Calculated properties

With r²SCAN, we obtain for interstitial Mg in amorphous Ru₅₀Zr₅₀ (relaxed from the largest voids, mean over sites) (remark: a learned potential made the glass) an electrons lost by Mg at its resting site (Bader analysis) of 1.47 e, a Bader volume of Mg at rest of 6.0 Å³, a magnetic moment of Mg at rest of 0 Bohr magnetons and a d_min(Mg–X) at rest, X = any neighbouring atom of 2.64 Å.
Calculations on a Ga vacancy neighboring a Mg dopant on a Ga site in GaP (charge -2, atom: Mg with 4 P at 2.47 to 2.69 Å, part of the defect) with r²SCAN yield a ground-state partial charge on magnesium from Bader analysis of 1.56 e.
With r²SCAN, we obtain for interstitial Mg in amorphous SnO₂ (charge +2, mean over cells' lowest sites) (remark: a learned potential made the glass) a net Bader charge of Mg of 1.76 e and a total magnetisation of 0.0 Bohr magnetons.
With r²SCAN, we obtain for a Ga dopant on a Mg site neighboring a Ga dopant on a Mg site in MgO (charge 0) a QTAIM charge of a single Mg atom 4.4 Å away from the defect centre of 1.68 e and a mean QTAIM charge q(Mg) of 2 atoms 4.5 Å from the centre of the defect of 1.67 e.
Calculations on Mg on Ta's site in amorphous Ta39Al14N47 (mean over sites) with r²SCAN (remark: a learned potential made the glass) yield a net Bader charge of Mg of 1.68 e, a Bader atomic volume of Mg of 5.0 Å³, a magnetic moment per Mg atom of 0 Bohr magnetons and a d_min(Mg–X), X = any neighbouring atom of 2.10 Å.